Calculated properties

[r²SCAN] amorphous gallium-zinc oxide (1:1 Ga:Zn), O atom (bonded to 3 Ga and 1 Zn; to 2 Ga and 2 Zn without the defect; 3.92 Å from the defect) at an O vacancy holding two H (charge +2; as one H on metal and a hydroxyl; the missing O was bonded to 2 Ga and 1 Zn; nearest metals Ga at 1.5 Å, Zn at 2.4 Å, Ga at 2.5 Å, Zn at 3.1 Å and Zn at 3.3 Å) (remark: not checked against measurements; a learned potential made the glass; without the cell's charged background, about 0.2 eV higher per unit of positive charge; with the core hole its sign may differ): initial-state oxygen 1s core-electron binding energy minus its mean value in the film without defects = -0.40 eV, defect-induced initial-state shift in the O 1s binding energy of the same atom = 0.34 eV
[r²SCAN] amorphous gallium-zinc oxide (1:5 Ga:Zn), O atom (bonded to 1 Ga and 2 Zn; to 1 Ga and 3 Zn without the defect; 3.37 Å from the defect) at an O vacancy (charge +2; the missing O was bonded to 4 Zn; nearest metals Zn at 2.0 Å, Zn at 2.2 Å, Zn at 2.6 Å, Zn at 2.9 Å and Zn at 3.3 Å) (remark: such values missed their lab check; a learned potential made the glass; the sign means little, as η is near 1): C_Q(¹⁷O) = -4.75 MHz, η_Q = 0.96